DFT results

TaNb2Cr2N5 in Imm2, at 5 GPa by GGA-PBEsol => density of states within about 0.2 eV of the Fermi level 0.487 states/eV per atom, spin polarisation near the Fermi level 14.08 %, largest spin moment on one atom 2.142 μB
Lu2Br5 in P21/m, +1.5% uniaxial strain along [010] by HISS => calculated band gap 0.00 eV
monoclinic C₄H₁₀Cl₂N₁₀Zn in C2/c, at 8 gigapascals by rVV10 (remark: doubtful) => electron effective mass 6.90 electron masses
monoclinic Pb₅HgSe₆ in C2/m, under biaxial strain of -1.5% in the (001) plane by GFN1-xTB (tight binding) => volume 25.2 Å³ per atom
orthorhombic Ti₅Ga₆ in Cmmm by GGA-PBEsol => volume 15.6 Å³ per atom
cubic Fe₇Ni in Fm-3m by HSE12s (remark: not the ground state) => volume 12.9 Å³ per atom
tetragonal MgY₂Ni₄Si₃ in P-4m2, +1.5% biaxial strain parallel to (110), zero out-of-plane strain by HSE12 => density of states within about 0.2 eV of the Fermi level 0.332 states/eV per atom
orthorhombic Hf₂HgC in Cmcm by PET-OMAD-S (machine-learned potential) => formation energy -0.70 eV per atom
monoclinic Fe₃PtNi₄ in C2/m, under biaxial strain of -4.5% in the (010) plane by HSE => magnetic moment 1.58 μB per atom
rhombohedral AgTmS₂ in R-3m by r²SCAN => magnetic moment 0.49 μB per atom
C15 ZrMn₂ in Fd-3m by GGA-PBEsol => volume 13.8 Å³ per atom
MnP-type palladium monogermanide in Pnma, at 2.5 gigapascals by r²SCAN => longest distance from Pd to its first shell of neighbours 2.964 Å, change in volume -1.710 %
rhombohedral Ag₂HfTeO₆ in R3 by HSE => formation energy -1.54 eV per atom
orthorhombic CsAuS in Cmcm by HSE => calculated band gap 2.79 eV
orthorhombic oxygen difluoride (OF₂) in Pnma, at 2 gigapascals by r²SCAN+D3(BJ) (remark: doubtful) => longest distance from O to its first shell of neighbours 1.417 Å
In3Al2B2N7 in I4mm, at 6 GPa by PET-MAD-S 1.6 (machine-learned potential) => volume 10.0 Å³ per atom
trigonal CoNi₃Cu₂ in P3m1 by PBEsol+DMFT => largest lasting moment of a d shell in the paramagnet 0.978 μB, largest instantaneous moment of a d shell 1.667 μB, mass enhancement of the quasiparticles 2.225
rhombohedral Cd₂ScBiO₆ in R3 by QSGW => calculated band gap 3.54 eV
RbCsAg2Te2 in P-3m1 by r²SCAN => hole mass (harmonic mean over directions) 0.186 m_e
Zr5AlC2 in P-6m2 by vdW-DF2 => formation energy -0.59 eV per atom
orthorhombic Mg₃HfTi₂Cu₆ in Cmmm by MACE-MPA-0 (machine-learned potential) => shear modulus (Hill average) 36.98 GPa, Young's modulus (Hill average) 96.63 GPa, Poisson's ratio (Hill average) 0.307, longitudinal speed of sound in a polycrystal 4.511 km/s, transverse speed of sound in a polycrystal 2.382 km/s, elastic Debye temperature 318.2 K
trigonal MgCdHg₂Se₄ in P3m1, 30% unlike-species pairs, P3m1 ordering by HSE => volume 28.6 Å³ per atom
orthorhombic FeCu₂ in Fmmm by GGA-PBEsol (remark: not the ground state) => calculated band gap 0.00 eV
monoclinic La₂YScO₆ in P2₁/c, under biaxial strain of +1.6% in the (001) plane by r²SCAN => energy relative to the unstrained cell 5.931 meV/atom, mean in-plane stress, positive in tension 4.271 GPa
tetragonal Nb₂MoGe₂ in P4/mbm by HSEsol => elastic constant C33 302.4 GPa, elastic constant C44 149.5 GPa, Poisson's ratio (Hill average) 0.271, longitudinal speed of sound in a polycrystal 6.460 km/s, transverse speed of sound in a polycrystal 3.623 km/s, elastic Debye temperature 479.4 K
KMnBiCl6 in P312, spins ferromagnetic by HSEsol => largest spin moment on one atom 4.570 μB
rhombohedral Ba₂TlNbO₆ in R-3, +0.8% [0001] uniaxial strain by TASK => electron effective mass 0.33 electron masses
Bi2ScS4Cl in C2/m, at 1.5 GPa by GGA-PBEsol => volume 21.7 Å³ per atom
monoclinic Ag₂HgSiSe₃Te in Cm, +1.5% biaxial strain parallel to (010), zero out-of-plane strain by HSE => calculated band gap 0.71 eV
tetragonal phosphorus(V) iodide (PI₅) in P4/nmm, at 2 gigapascals by BEEF-vdW => calculated band gap 0.00 eV
rhombohedral Sn₂Ge₃SSe₄ in R3m, under biaxial strain of -1.2% in the (10-10) plane by GGA-PBEsol => volume 22.9 Å³ per atom
ZnNbF6 in Fm-3m by r²SCAN => formation energy -2.93 eV per atom